Ta2Ba5O10 [#36] by r2SCAN meta-GGA => average electronic dielectric constant 3.94
Au2Rb6I3Br [#12] by r2SCAN meta-GGA => average electronic dielectric constant 3.00, mean static relative permittivity εs 4.9, mean energy ⟨ħω⟩ of the polar phonon modes 13 meV, average phonon energy 8 meV
In2MgN2 [#166] by r2SCAN meta-GGA => average electronic dielectric constant 9.01
FeAl3 [P42/mnm] by r2SCAN meta-GGA => average electronic dielectric constant 21.18
HgMgTe2 [#160] by r2SCAN+rVV10 and r2SCAN => average electronic dielectric constant 8.44
AlCdSbS [#160] by r2SCAN+rVV10 and r2SCAN => average electronic dielectric constant 7.62
bowieite (rhodium(III) sulfide) by r2SCAN meta-GGA => average electronic dielectric constant 20.53
W2Sr3O9 [#167] by r2SCAN meta-GGA => average electronic dielectric constant 3.84
sodalite-type strontium sulfoaluminate [#217] by r2SCAN meta-GGA => average electronic dielectric constant 2.45
silver metagermanate (Ag2GeO3) [#19] by r2SCAN meta-GGA => average electronic dielectric constant 5.36
Mo2Se3S [#187] by r2SCAN+rVV10 and r2SCAN => average electronic dielectric constant 12.70
Hf2Sb2S7 [Imm2] by r2SCAN+rVV10 and r2SCAN => average electronic dielectric constant 8.36
Ga2SbP [#115] by r2SCAN+rVV10 and r2SCAN => average electronic dielectric constant 12.41
In2Ag2Te3S [#5] by r2SCAN+rVV10 and r2SCAN => average electronic dielectric constant 9.05
Sr3Hf2O7 [Ccce] by r2SCAN meta-GGA => average electronic dielectric constant 3.89
rubidium disilicate (Rb2Si2O5) [#15] by r2SCAN meta-GGA => average electronic dielectric constant 2.35